Q: What does r2SCAN+rVV10 give for a top Mn atom (originally bonded to 5 Cl) carrying 1 I (the surface has 1 Cl fewer) on MnCl2(10-14) surface (1.58 nm² cell)?
A: The Bader atomic charge of Mn is 1.35 e, the outward displacement of the Mn atom is 0.08 Å, the shortest bond distance from the Mn atom to the surface is 2.43 Å and the remaining back-bond count of the Mn atom to the surface is 4.